(0001) rhombohedral BiInS2 surface [R-3m, No. 166], Bi termination above S / r2SCAN+rVV10 / electron work function: 3.00 eV
dehydroxylated pyrophyllite (Al2Si4O11), N(O), 2i site at (0.4, 0.18, 0.63), under the growth conditions most favorable for the defect / r2SCAN+rVV10 with HSE06 band edges / charge-state 0 formation energy (EF at the VB maximum): 2.54 eV / charge-state -1 formation energy (EF at the VB maximum): 4.76 eV
(100) tetragonal NiPd5 surface [P4/mmm, No. 123], a half layer of Pd termination above NiPd2 / r2SCAN meta-GGA / local moment on the palladium atoms nearest the surface: 0.35 μB / local moment on the nickel atoms nearest the surface: 1.17 μB
orthorhombic Ca2MgAs2 [Cmc2_1, No. 36], Li(Mg) / HSE06 hybrid DFT / transition level ε(0/1-) measured from the VBM: 0.04 eV / transition level ε(0/1-) measured down from the CBM: 1.86 eV
Ta2O5 [Pmmn], (100) surface, ending in Ta2O5 over Ta2O5 / r2SCAN meta-GGA / ESS − EV (filled surface states): 0.40 eV / tensile surface stress τ averaged over in-plane directions: 3.7 N/m
(0001) rhombohedral Cu2O3 surface [R-3c, No. 167], Cu termination above 3 O / r2SCAN meta-GGA / ESS − EV (filled surface states): 0.25 eV / bulk CBM minus lowest unoccupied surface-state energy: 0.22 eV / tensile surface stress τ averaged over in-plane directions: -1.1 N/m
triclinic CaSn2F6 [P-1, No. 2], V(F), 2i site at (0.14, 0.92, 0.4), under the growth conditions most favorable for the defect / r2SCAN+rVV10 with HSE06 band edges / charge-state +1 formation energy (EF at the VB maximum): -1.38 eV / charge-state 0 formation energy (EF at the VB maximum): 1.61 eV / charge-state -1 formation energy (EF at the VB maximum): 4.95 eV
petedunnite (CaZnSi2O6) [C2/c, No. 15], (110) face, O (out of SiO2) termination above SiO (out of SiO2) and O, from the bulk band edges / HSE06 hybrid DFT / electron affinity: 2.92 eV